Calculations on ordered CdTe0.25Se0.75 in No. 25 with hybrid DFT (HSE06) yield a computed band gap of 1.28 eV.

Calculations on Cu3Ta7O19 in P63/m with hybrid DFT (HSE06) yield a computed band gap of 2.45 eV.

With hybrid DFT (HSE06), we obtain for OsSb16Si16Te47 in No. 1 a computed band gap of 0.00 eV.

With hybrid DFT (HSE06), we obtain for RbGaO2 in Pbca a computed band gap of 4.88 eV.

With GW (G₀W₀@r²SCAN), we obtain for CuAu-ordered InAlAs2 in P-4m2 (start: r²SCAN) a computed band gap of 1.72 eV.

Calculations on AlLuO3 in No. 185 with hybrid DFT (HSE06) yield a computed band gap of 5.63 eV.

Calculations on Bi16Al31VSb16 in No. 5 with hybrid DFT (HSE06) yield a computed band gap of 1.19 eV.

With DFT (r2SCAN), we obtain for Au a computed band gap of 0.00 eV. Measurements on it find a band gap of 0 eV (a metal, no gap).

Calculations on In2BaTe4 in No. 66 with hybrid DFT (HSE06) yield a computed band gap of 1.65 eV.

With hybrid DFT (HSE06), we obtain for HgY2Te in No. 63 a computed band gap of 0.00 eV.

Calculations on Hg6Cs2S7 in No. 102 with hybrid DFT (HSE06) yield a computed band gap of 1.53 eV. In the lab, Hg6Cs2S7 (P42nm) shows a band gap of 1.63 eV (tetragonal).

With DFT (r2SCAN), we obtain for Nb5Sr4O15 in No. 12 a computed band gap of 0.00 eV.